Simulation summary

Crystal; Symmetry; Theory; SR exact-exchange weight from optimal tuning [%]; Wannier spread Ω of the orbital used for tuning [Å²]
chalcopyrite CuGaTe₂; -; an optimally tuned hybrid (PBE-based); 27.7; 6.95
Cd₂Ga₂O₅; R3m, rhombohedral; an optimally tuned hybrid (PBE-based); 26.4; 0.97
monoclinic HfO2; P21/c; an optimally tuned hybrid (PBE-based); 26.7; 1.07
SrGa₂B₂O₇; Cmcm, orthorhombic; an optimally tuned hybrid (PBE-based); 28.9; 1.07
orthorhombic MgGeN2; Pna21; an optimally tuned hybrid (PBE-based); 24.5; 1.35
SrGeO₂; Pmmn, orthorhombic; an optimally tuned hybrid (PBE-based); 30.7; 2.99
ordered Sr₀.₂₅Ca₀.₇₅HfO₃; Pm, monoclinic; an optimally tuned hybrid (PBE-based); 27.4; 1.24
Al2BiP; I-42d; an optimally tuned hybrid (PBE-based); 28.7; 4.26
ordered Ba₀.₅Sr₀.₅Hf₀.₅Zr₀.₅O₃; F4̄3m, cubic; an optimally tuned hybrid (PBE-based); 25.7; 1.63
Y₂Zr₂O₇ pyrochlore; -; an optimally tuned hybrid (PBE-based); 26.0; 1.16
orthorhombic Sr₂Si; Pnma, orthorhombic; an optimally tuned hybrid (PBE-based); 11.5; 5.25
BaCuSiTe3; Pc; an optimally tuned hybrid (PBE-based); 33.1; 3.49